DFT results

According to r2SCAN+D3(BJ)-ATM, ordered Hf0.5Zr1.5Cu (space group P4mm) (on the lattice of HfZr3Au2) has an average DOS within approximately ±0.2 eV of the Fermi level of 0.568 states/eV per atom.
At the HSE06 hybrid DFT level, PdCu2Ag (space group P4/mmm) (on the lattice of PdCu2In) (remark: doubtful) shows an average DOS within approximately ±0.2 eV of the Fermi level of 0.240 states/eV per atom.
According to DFT-LDA, Ga2CrS4 (space group P-3m1) (+1.5% biaxial strain in the (0001) plane, other dimensions held) has an average DOS within approximately ±0.2 eV of the Fermi level of 0.595 states/eV per atom, a spin polarization around the Fermi energy of 54.46 % and a largest single-site spin moment (m_max) of 2.966 Bohr magnetons.
At the HSE06 hybrid DFT level, Cu2SrMg (space group P63/mmc) shows an average DOS within approximately ±0.2 eV of the Fermi level of 0.426 states/eV per atom.